r²SCAN+U predicts that fresnoite-type Rb₂V₃O₈ has a calculated energy gap E_g of the lithium-filled host of 1.64 eV.
r²SCAN+U gives Y3VO6 (R-3) a calculated energy gap E_g of the lithium-filled host of 0.41 eV.